1. Sc2Ir3Rh3B4 [P2/m, monoclinic], Ru dopant on an Ir site (Ru_Ir) (site 1 of 2), substituted fraction x = 1/6: r2SCAN meta-GGA density of states within about 0.4 eV of the Fermi energy 0.305 states/eV per atom, spin polarisation in the vicinity of the Fermi level 15.82 %, max. atomic spin moment ms 0.221 Bohr magnetons
2. NbFe2Te3 [P2_1/m, monoclinic]: r²SCAN+rVV10 (remark: doubtful: it includes the strain energy of another functional's geometry) formation energy per atom -0.28 eV/atom